Computed values

r2SCAN+rVV10 run on hexagonal CdS, Co_i defect finished: distance from the Co atom to its nearest neighbour, S (charge +2) = 2.29 Å, distance from the Co atom to its nearest neighbour, S (charge +1) = 2.29 Å